Ti(C$_2$H$_5$)I$_3$* -> Ti(C$_2$H$_4$)I$_3$* + H* on γ-TiAl(110) with Al termination was studied in r2SCAN+rVV10//rev-vdW-DF2 (remark: this method puts whole depositions too far uphill; the slab's lower magnetic state isn't used), where its reaction energy for separately adsorbed reactants and products equals 0.04 eV.